{"compound": "BaCa2Zn2Cd2", "space_group": "R-3m", "method": "PET-MAD-S 1.6 (machine-learned potential)", "volume [Å³ per atom]": 30}
{"compound": "OsRuN4", "space_group": "Pmn21", "system": "2 + 2 superlattice", "method": "PBEsol+SOC", "calculated band gap [eV]": 0.0}
{"compound": "A15 Nb₃Te", "method": "AM05", "volume [Å³ per atom]": 18}
{"compound": "wurtzite-derived Mg₂PN₃", "method": "HSE06+BSE", "binding energy of the lowest direct exciton [eV]": 0.784, "reflectance at 589 nm [%]": 12.70, "refractive index at 589 nm": 2.107}